compound	symmetry	system	method	remark	result
ZnSiSb2	I-42d	at 600 K	r2SCAN+rVV10	-	lattice contribution to the thermal conductivity 9.2 W m⁻¹ K⁻¹; lattice thermal conductivity κ_l in the absence of isotopic disorder 9.3 W m⁻¹ K⁻¹; lattice thermal conductivity at a grain size of 100 nm 4.0 W m⁻¹ K⁻¹; lattice thermal diffusivity (D_lat) 6.1 mm²/s; constant-volume heat capacity 1.50 MJ/(m³ K); C_v-weighted anharmonic phonon linewidth as % of frequency 1.5
AlAsO4	#65	T = 600 K	r²SCAN	-	a-axis lattice thermal conductivity 22 W m⁻¹ K⁻¹; b-axis lattice thermal conductivity 11 W m⁻¹ K⁻¹; lattice thermal conductivity along the c axis 28 W m⁻¹ K⁻¹
CuSr2BaF8	#2	T = 300 K	r²SCAN	-	lattice contribution to the thermal conductivity 1.4 W m⁻¹ K⁻¹; lattice thermal conductivity κ_l in the absence of isotopic disorder 1.4 W m⁻¹ K⁻¹; lattice thermal conductivity at a grain size of 100 nm 1.2 W m⁻¹ K⁻¹; lattice thermal diffusivity (D_lat) 0.61 mm²/s; constant-volume heat capacity 2.28 MJ/(m³ K); C_v-weighted anharmonic phonon linewidth as % of frequency 5.8
BiMgO5P	#14	T = 600 K	r²SCAN	-	lattice contribution to the thermal conductivity 1.6 W m⁻¹ K⁻¹; lattice thermal conductivity κ_l in the absence of isotopic disorder 1.6 W m⁻¹ K⁻¹; lattice thermal conductivity at a grain size of 100 nm 1.4 W m⁻¹ K⁻¹; lattice thermal diffusivity (D_lat) 0.54 mm²/s; constant-volume heat capacity 2.90 MJ/(m³ K); C_v-weighted anharmonic phonon linewidth as % of frequency 5.8
Hg2As3Br	#15	T = 600 K	r2SCAN+rVV10	-	lattice contribution to the thermal conductivity 0.50 W m⁻¹ K⁻¹; lattice thermal conductivity κ_l in the absence of isotopic disorder 0.50 W m⁻¹ K⁻¹; lattice thermal conductivity at a grain size of 100 nm 0.44 W m⁻¹ K⁻¹; lattice thermal diffusivity (D_lat) 0.31 mm²/s; constant-volume heat capacity 1.61 MJ/(m³ K); C_v-weighted anharmonic phonon linewidth as % of frequency 7.5
BaMgSbF	P4/nmm	at 300 K	r2SCAN+rVV10	-	a-axis lattice thermal conductivity 5.0 W m⁻¹ K⁻¹; b-axis lattice thermal conductivity 5.0 W m⁻¹ K⁻¹; lattice thermal conductivity along the c axis 3.1 W m⁻¹ K⁻¹
LaCrTeO6	P-31c	at 300 K	r2SCAN+U	-	lattice contribution to the thermal conductivity 7.8 W m⁻¹ K⁻¹; lattice thermal conductivity κ_l in the absence of isotopic disorder 7.8 W m⁻¹ K⁻¹; lattice thermal conductivity at a grain size of 100 nm 5.7 W m⁻¹ K⁻¹; lattice thermal diffusivity (D_lat) 3.4 mm²/s; constant-volume heat capacity 2.29 MJ/(m³ K); C_v-weighted anharmonic phonon linewidth as % of frequency 0.94
GeSiSe3	#12	T = 300 K	r2SCAN+rVV10	-	lattice contribution to the thermal conductivity 4.7 W m⁻¹ K⁻¹; lattice thermal conductivity κ_l in the absence of isotopic disorder 4.9 W m⁻¹ K⁻¹; lattice thermal conductivity at a grain size of 100 nm 3.5 W m⁻¹ K⁻¹; lattice thermal diffusivity (D_lat) 3.1 mm²/s; constant-volume heat capacity 1.51 MJ/(m³ K); C_v-weighted anharmonic phonon linewidth as % of frequency 1.1
La2NHTe	I-4m2	at 300 K	r²SCAN	-	a-axis lattice thermal conductivity 6.9 W m⁻¹ K⁻¹; b-axis lattice thermal conductivity 6.9 W m⁻¹ K⁻¹; lattice thermal conductivity along the c axis 2.7 W m⁻¹ K⁻¹
La2SnO2S3	Pnma	at 300 K	r²SCAN	-	a-axis lattice thermal conductivity 2.6 W m⁻¹ K⁻¹; b-axis lattice thermal conductivity 1.1 W m⁻¹ K⁻¹; lattice thermal conductivity along the c axis 2.4 W m⁻¹ K⁻¹
Li4SeO5	C2/c	at 600 K	r²SCAN	-	a-axis lattice thermal conductivity 5.3 W m⁻¹ K⁻¹; b-axis lattice thermal conductivity 3.1 W m⁻¹ K⁻¹; lattice thermal conductivity along the c axis 3.8 W m⁻¹ K⁻¹
SnCrSe3	#11	T = 600 K	r2SCAN+rVV10	metallic, and in good metals electrons carry most of the heat; the lattice part leaves out scattering by electrons, so may be too high	a-axis lattice thermal conductivity 2.1 W m⁻¹ K⁻¹; b-axis lattice thermal conductivity 3.0 W m⁻¹ K⁻¹; lattice thermal conductivity along the c axis 0.52 W m⁻¹ K⁻¹
TiZr3S8	#166	T = 300 K	r2SCAN+rVV10	-	lattice contribution to the thermal conductivity 5.3 W m⁻¹ K⁻¹; lattice thermal conductivity κ_l in the absence of isotopic disorder 5.4 W m⁻¹ K⁻¹; lattice thermal conductivity at a grain size of 100 nm 3.2 W m⁻¹ K⁻¹; lattice thermal diffusivity (D_lat) 3.2 mm²/s; constant-volume heat capacity 1.65 MJ/(m³ K); C_v-weighted anharmonic phonon linewidth as % of frequency 5.6
TeO3	R-3c	at 300 K	r²SCAN	-	a-axis lattice thermal conductivity 51 W m⁻¹ K⁻¹; b-axis lattice thermal conductivity 51 W m⁻¹ K⁻¹; lattice thermal conductivity along the c axis 79 W m⁻¹ K⁻¹
infinite-layer NiLaO2	-	T = 600 K	r2SCAN+U	-	lattice contribution to the thermal conductivity 3.4 W m⁻¹ K⁻¹; lattice thermal conductivity κ_l in the absence of isotopic disorder 3.4 W m⁻¹ K⁻¹; lattice thermal conductivity at a grain size of 100 nm 3.0 W m⁻¹ K⁻¹; lattice thermal diffusivity (D_lat) 1.1 mm²/s; constant-volume heat capacity 3.00 MJ/(m³ K); C_v-weighted anharmonic phonon linewidth as % of frequency 7.9
InAlVF6	P312	at 300 K	r2SCAN+U	-	lattice contribution to the thermal conductivity 1.3 W m⁻¹ K⁻¹; lattice thermal conductivity κ_l in the absence of isotopic disorder 1.3 W m⁻¹ K⁻¹; lattice thermal conductivity at a grain size of 100 nm 1.2 W m⁻¹ K⁻¹; lattice thermal diffusivity (D_lat) 0.61 mm²/s; constant-volume heat capacity 2.16 MJ/(m³ K); C_v-weighted anharmonic phonon linewidth as % of frequency 3.9
SrAu2O4	I41/a	at 600 K	r²SCAN	-	lattice contribution to the thermal conductivity 6.9 W m⁻¹ K⁻¹; lattice thermal conductivity κ_l in the absence of isotopic disorder 6.9 W m⁻¹ K⁻¹; lattice thermal conductivity at a grain size of 100 nm 4.7 W m⁻¹ K⁻¹; lattice thermal diffusivity (D_lat) 2.5 mm²/s; constant-volume heat capacity 2.76 MJ/(m³ K); C_v-weighted anharmonic phonon linewidth as % of frequency 2.1
MoVO5	#8	T = 600 K	r2SCAN+U	-	lattice contribution to the thermal conductivity 3.8 W m⁻¹ K⁻¹; lattice thermal conductivity κ_l in the absence of isotopic disorder 3.8 W m⁻¹ K⁻¹; lattice thermal conductivity at a grain size of 100 nm 3.1 W m⁻¹ K⁻¹; lattice thermal diffusivity (D_lat) 1.2 mm²/s; constant-volume heat capacity 3.10 MJ/(m³ K); C_v-weighted anharmonic phonon linewidth as % of frequency 5.7
MgV2O10P2	#12	T = 300 K	r2SCAN+U	-	lattice contribution to the thermal conductivity 8.1 W m⁻¹ K⁻¹; lattice thermal conductivity κ_l in the absence of isotopic disorder 8.1 W m⁻¹ K⁻¹; lattice thermal conductivity at a grain size of 100 nm 5.6 W m⁻¹ K⁻¹; lattice thermal diffusivity (D_lat) 3.5 mm²/s; constant-volume heat capacity 2.30 MJ/(m³ K); C_v-weighted anharmonic phonon linewidth as % of frequency 1.4
CrGaPt2O8	#65	T = 300 K	r²SCAN	metallic, and in good metals electrons carry most of the heat; the lattice part leaves out scattering by electrons, so may be too high	a-axis lattice thermal conductivity 27 W m⁻¹ K⁻¹; b-axis lattice thermal conductivity 21 W m⁻¹ K⁻¹; lattice thermal conductivity along the c axis 52 W m⁻¹ K⁻¹
Ca3TeSe2	#164	T = 600 K	r2SCAN+rVV10	-	lattice contribution to the thermal conductivity 3.5 W m⁻¹ K⁻¹; lattice thermal conductivity κ_l in the absence of isotopic disorder 3.5 W m⁻¹ K⁻¹; lattice thermal conductivity at a grain size of 100 nm 2.6 W m⁻¹ K⁻¹; lattice thermal diffusivity (D_lat) 2.3 mm²/s; constant-volume heat capacity 1.48 MJ/(m³ K); C_v-weighted anharmonic phonon linewidth as % of frequency 2.6
Cr2Se3	#163	T = 300 K	r²SCAN	metallic, and in good metals electrons carry most of the heat; the lattice part leaves out scattering by electrons, so may be too high	a-axis lattice thermal conductivity 7.7 W m⁻¹ K⁻¹; b-axis lattice thermal conductivity 7.7 W m⁻¹ K⁻¹; lattice thermal conductivity along the c axis 4.6 W m⁻¹ K⁻¹
PrB3O6	#15	T = 600 K	r²SCAN	-	a-axis lattice thermal conductivity 4.6 W m⁻¹ K⁻¹; b-axis lattice thermal conductivity 2.1 W m⁻¹ K⁻¹; lattice thermal conductivity along the c axis 2.1 W m⁻¹ K⁻¹
MnMg2O4	#65	T = 300 K	r2SCAN+U	-	lattice contribution to the thermal conductivity 23 W m⁻¹ K⁻¹; lattice thermal conductivity κ_l in the absence of isotopic disorder 23 W m⁻¹ K⁻¹; lattice thermal conductivity at a grain size of 100 nm 15 W m⁻¹ K⁻¹; lattice thermal diffusivity (D_lat) 7.9 mm²/s; constant-volume heat capacity 2.86 MJ/(m³ K); C_v-weighted anharmonic phonon linewidth as % of frequency 0.96